{"compound": "Cu-In-Ga compound Cu2In3Ga", "space_group": "No. 115", "method": "r²SCAN", "second-order elastic constant C11 [GPa]": 120, "second-order elastic constant C12 [GPa]": 50.0, "second-order elastic constant C13 [GPa]": 51.9, "second-order elastic constant C33 [GPa]": 113, "second-order elastic constant C44 [GPa]": 32.8, "second-order elastic constant C66 [GPa]": 30.6}
{"compound": "Sc-Au-Zn compound ScAuZn4", "space_group": "No. 191", "method": "r²SCAN", "second-order elastic constant C11 [GPa]": 191, "second-order elastic constant C12 [GPa]": 71.3, "second-order elastic constant C13 [GPa]": 62.1, "second-order elastic constant C33 [GPa]": 160, "second-order elastic constant C44 [GPa]": 24.5}